Computed values

compound  system  theory  remark  result
a-SiO2 with 4.1 F/nm²  reaction MoOCl4 → MoOCl3* + Cl*, in-plane cell area 1.45 nm², pressure of the gas 10 Pa  transition-state theory on r2SCAN+rVV10  this method missed its lab check on sticking probabilities; one patch of a glass that a learned potential made; the slab has a lower form; with estimated vibrations  common logarithm of the net per-site reaction rate in s⁻¹ at 150 °C, competition from other reactions ignored -25.7; common logarithm of the net per-site reaction rate in s⁻¹ at 250 °C, competition from other reactions ignored -21.0; common logarithm of the net per-site reaction rate in s⁻¹ at 350 °C, competition from other reactions ignored -17.8; common logarithm of the net per-site reaction rate in s⁻¹ at 450 °C, competition from other reactions ignored -15.4
product state of O-H* + RuCpEt(CO)2 → O-Ru(C5H5)(CO)2* + C2H6 on amorphous TiO2 with 4.1 OH per nm²  reaction Ru(C5H5)(CO)2* + H2 → RuH(C5H5)(CO)2* + H* (with that H on an atom that held the fragment), in-plane cell area 1.46 nm², pressure of the gas 10 Pa  transition-state theory on ωB97M-V//r2SCAN+rVV10  not checked against measurements; a by-product's leaving isn't counted; a product has no bond to the surface, and might desorb; one patch of a glass that a learned potential made; other bonds change too; the product can fall back, so it assumes a further step that takes 1 s  common logarithm of the net per-site reaction rate in s⁻¹ at 150 °C, competition from other reactions ignored -10.8; common logarithm of the net per-site reaction rate in s⁻¹ at 250 °C, competition from other reactions ignored -8.0; common logarithm of the net per-site reaction rate in s⁻¹ at 350 °C, competition from other reactions ignored -6.3; common logarithm of the net per-site reaction rate in s⁻¹ at 450 °C, competition from other reactions ignored -6.2
bare Cu(111)  reaction C4H10O3P* → C4H9* + HO3P* at a full inhibitor layer of butylphosphonic acid (bound by BuPO3H2 → PC4H10O3* + ½ H2; 5.4 per nm²), 1.48 nm² cell  transition-state theory on r2SCAN+rVV10  this method missed its lab check on layers' densities and losses; a higher saddle may lie on the way; a surface atom is also pulled from its site; faster ways of decomposing weren't searched; other bonds change too; the product can fall back, so it assumes a further step that takes 1 s; the products may lie far above their lowest places; with estimated vibrations  common logarithm of the net per-site reaction rate in s⁻¹ at 150 °C, competition from other reactions ignored -31.9; common logarithm of the net per-site reaction rate in s⁻¹ at 250 °C, competition from other reactions ignored -25.8; common logarithm of the net per-site reaction rate in s⁻¹ at 350 °C, competition from other reactions ignored -21.7
O-precovered W(110) (θ = 0.5 ML, threefold hollows, 2×1 structure)  reaction Mo(CO)6 → Mo(CO)5* + CO*, in-plane cell area 1.13 nm², pressure of the gas 10 Pa  transition-state theory on optB88-vdW//r2SCAN+rVV10  r2SCAN+rVV10 missed its lab check on sticking probabilities; a bond of the adsorbed molecule is much longer than in the gas; the product can fall back, so it assumes a further step that takes 1 s  common logarithm of the net per-site reaction rate in s⁻¹ at 150 °C, competition from other reactions ignored -3.1; common logarithm of the net per-site reaction rate in s⁻¹ at 250 °C, competition from other reactions ignored -5.3; common logarithm of the net per-site reaction rate in s⁻¹ at 350 °C, competition from other reactions ignored -6.8; common logarithm of the net per-site reaction rate in s⁻¹ at 450 °C, competition from other reactions ignored -7.8
bare (100) face of TiN  reaction C2H5O* → C2H5* + O* at a full inhibitor layer of ethanol (bound by EtOH → C2H5O* + ½ H2; 6.7 per nm²), A = 1.78 nm² per cell  transition-state theory on r2SCAN+rVV10  this method missed its lab check on layers' densities and losses; the product can fall back, so it assumes a further step that takes 1 s; the products may lie far above their lowest places; with estimated vibrations  common logarithm of the net per-site reaction rate in s⁻¹ at 150 °C, competition from other reactions ignored -9.0; common logarithm of the net per-site reaction rate in s⁻¹ at 250 °C, competition from other reactions ignored -5.6; common logarithm of the net per-site reaction rate in s⁻¹ at 350 °C, competition from other reactions ignored -4.6; common logarithm of the net per-site reaction rate in s⁻¹ at 450 °C, competition from other reactions ignored -3.9
clean Ru(0001) surface  reaction Hf(NMe2)4 → Hf(NMe2)3* + NMe2* (Hf(NMe2)4 = tetrakis(dimethylamido)hafnium) at a full inhibitor layer of octylphosphonic acid (bound by OctPO3H2 → PC8H18O3* + ½ H2; 5.7 per nm²), in-plane cell area 1.57 nm², pressure of the gas 10 Pa  transition-state theory on r2SCAN+rVV10  not checked against measurements; a structure isn't fully relaxed; a surface atom is drawn up, over an unknown barrier; from a constrained structure, not a true saddle; the final products' energy is unknown; with estimated vibrations  common logarithm of the net per-site reaction rate in s⁻¹ at 150 °C, competition from other reactions ignored -86.7; common logarithm of the net per-site reaction rate in s⁻¹ at 250 °C, competition from other reactions ignored -71.4; common logarithm of the net per-site reaction rate in s⁻¹ at 350 °C, competition from other reactions ignored -61.0
native oxide of Co metal (wurtzite CoO(0001) model, 5.7 bridging OH groups per nm²)  reaction MoO2Cl2 → MoO2Cl* + Cl* at a full inhibitor layer of butanethiol (bound by BuSH + OH* → C4H9S* + H2O; 5.7 per nm²), less one molecule per cell,, in-plane cell area 1.40 nm², pressure of the gas 10 Pa  transition-state theory on HSE06-D3(BJ)//r2SCAN+rVV10  not checked against measurements; a product has no bond to the surface, and might desorb; a surface atom is drawn up, over an unknown barrier; from a constrained structure, not a true saddle; the product can fall back, so it assumes a further step that takes 1 s; the top may be a constrained point on the way into the layer; with estimated vibrations  common logarithm of the net per-site reaction rate in s⁻¹ at 250 °C, competition from other reactions ignored -3.4; common logarithm of the net per-site reaction rate in s⁻¹ at 400 °C, competition from other reactions ignored -5.1; common logarithm of the net per-site reaction rate in s⁻¹ at 550 °C, competition from other reactions ignored -6.5
hydroxylated wurtzite ZnO(0001) (5.6 bridging OH/nm²)  reaction O-[C3H9Si]* + Ru(EtCp)2 → O-Ru(EtCp)* + [C3H9Si]EtCp (Ru(EtCp)2 = bis(ethylcyclopentadienyl)ruthenium) at a full inhibitor layer of (dimethylamino)trimethylsilane (bound by SiMe3(NMe2) + H* → SiC3H9* + C2H7N; 2.8 per nm²), less one molecule per cell,, in-plane cell area 1.44 nm², pressure of the gas 10 Pa  transition-state theory on rev-vdW-DF2//r2SCAN+rVV10  not checked against measurements; from a constrained structure, not a true saddle; the final products' energy is unknown; the polar slab has an unscreened field; with estimated vibrations  common logarithm of the net per-site reaction rate in s⁻¹ at 150 °C, competition from other reactions ignored -49.7; common logarithm of the net per-site reaction rate in s⁻¹ at 250 °C, competition from other reactions ignored -40.5; common logarithm of the net per-site reaction rate in s⁻¹ at 350 °C, competition from other reactions ignored -34.2
amorphous RuO2 film on Ru(0001) bearing 3.8 OH/nm² (model of the native oxide on Ru)  reaction O-H* + Ru(EtCp)2 → O-Ru(EtCp)* + EtCpH (Ru(EtCp)2 = bis(ethylcyclopentadienyl)ruthenium) at a full inhibitor layer of pyridine (bound by pyridine → pyridine*; 1.9 per nm²), less one molecule per cell,, in-plane cell area 1.57 nm², pressure of the gas 10 Pa  transition-state theory on rev-vdW-DF2//r2SCAN+rVV10  not checked against measurements; its electronic state is in doubt; one patch of a glass that a learned potential made; with estimated vibrations  common logarithm of the net per-site reaction rate in s⁻¹ at 150 °C, competition from other reactions ignored -10.8; common logarithm of the net per-site reaction rate in s⁻¹ at 250 °C, competition from other reactions ignored -8.1; common logarithm of the net per-site reaction rate in s⁻¹ at 350 °C, competition from other reactions ignored -6.9
O-precovered Mo(110) (θ = 0.5 ML, threefold hollows, 2×1 structure)  reaction Ru(tmm)(CO)3 → Ru(tmm)(CO)2* + CO* (Ru(tmm)(CO)3 = tricarbonyl(trimethylenemethane)ruthenium) at a full inhibitor layer of butanethiol (bound by BuSH → C4H9S* + ½ H2; 5.0 per nm²), in-plane cell area 1.82 nm², pressure of the gas 10 Pa  transition-state theory on rev-vdW-DF2//r2SCAN+rVV10  not checked against measurements; a higher saddle may lie on the way; with estimated vibrations  common logarithm of the net per-site reaction rate in s⁻¹ at 150 °C, competition from other reactions ignored -36.3; common logarithm of the net per-site reaction rate in s⁻¹ at 250 °C, competition from other reactions ignored -29.6; common logarithm of the net per-site reaction rate in s⁻¹ at 350 °C, competition from other reactions ignored -25.2
a-HfO2 slab with 6.7 surface OH per nm²  reaction [C6H6N]* + HfCl4 → Cl* + [C6H6N]HfCl3 at a full inhibitor layer of aniline (bound by aniline + OH* → C6H6N* + H2O; 4.2 per nm²), less one molecule per cell,, in-plane cell area 1.19 nm², pressure of the gas 10 Pa  transition-state theory on rev-vdW-DF2//r2SCAN+rVV10  not checked against measurements; from a constrained structure, not a true saddle; one patch of a glass that a learned potential made; the products lie above the transition state; with estimated vibrations  common logarithm of the net per-site reaction rate in s⁻¹ at 150 °C, competition from other reactions ignored -1.7; common logarithm of the net per-site reaction rate in s⁻¹ at 250 °C, competition from other reactions ignored -1.6; common logarithm of the net per-site reaction rate in s⁻¹ at 350 °C, competition from other reactions ignored -1.5
clean (001) surface of C54-type TiSi2  reaction C6H6N* + H2 → aniline + H* at a full inhibitor layer of aniline (bound by aniline → C6H6N* + H*; 4.5 per nm²), in-plane cell area 1.57 nm², pressure of the gas 10 Pa  transition-state theory on rev-vdW-DF2//r2SCAN+rVV10  r2SCAN+rVV10 missed its lab check on layers' densities and losses; other bonds change too; the loss may only thin the layer; the slab has a lower form  common logarithm of the net per-site reaction rate in s⁻¹ at 150 °C, competition from other reactions ignored -9.9; common logarithm of the net per-site reaction rate in s⁻¹ at 250 °C, competition from other reactions ignored -6.8; common logarithm of the net per-site reaction rate in s⁻¹ at 350 °C, competition from other reactions ignored -5.0; common logarithm of the net per-site reaction rate in s⁻¹ at 450 °C, competition from other reactions ignored -3.9